First-principles data

* bare Si(100), with buckled dimers (p(2×2)), surface Si atom (bonded to 3 Si, and to C of the adsorbate; 0.3 Å below the adsorbate-free surface's top heavy atom; one of 2 alike) beside intact adsorbed C2H4, coverage 0.85 per nm²: r²SCAN+rVV10 bond length Si-Si 2.35 Å, bond length Si-C (to the adsorbate) 1.94 Å